DFT results

Crystal & Space group & Method & Result \\
\hline
CSiTi3 & Pnma & r2SCAN & Bader partial charge averaged over Ti sites 1.32 e; Bader partial charge averaged over Si sites -1.89 e; Bader partial charge averaged over C sites -2.07 e \\
Mn2TaSe6 & C2/m & r²SCAN+rVV10 & G-modulus 21.9 GPa; modulus of elasticity 54.5 GPa; Poisson ratio (ν) 0.25; calculated density 6.43 g/cc; hydrostatic bulk modulus 30.8 GPa; elastic anisotropy (universal index) 2.5 \\